Computed values

r2SCAN molecular dynamics gives the recoil ejection of HfS from the surface of reconstruction of clean monoclinic HfO2(001) in which S was then put in place of O at 0.9 per nm² (Hf at z_top − 0.88 Å (z_top = highest atom), HfS kicked as one unit along the outward normal with its shared ligands, bonded to the surface via 5 Hf-O and 2 S-Hf, A = 1.06 nm², T = 0 K, 21.61 eV recoil, single trajectory, fragment = kicked atoms + ligands that went with them − any that came off) a total on-site magnetic moment of the departing fragment's atoms at 118.75 fs of 0.32 Bohr magnetons, a total on-site magnetic moment of the departing fragment's atoms at 155.43 fs of 0.48 Bohr magnetons, a total on-site magnetic moment of the departing fragment's atoms at 198.06 fs of 0.25 Bohr magnetons and a total on-site magnetic moment of the departing fragment's atoms at 242.65 fs of 0.37 Bohr magnetons.